First-principles data

rev-vdW-DF2 run on reaction Ru(dmpd)* + O* → Ru(CH3C(CH)CHC(CH2)CH3)* + OH* on Ru(0001), dmpd: 2,4-dimethylpentadienyl (remark: this method puts whole depositions too far uphill) finished: surface reaction energy ΔE, each adsorbate in its own cell = 0.37 eV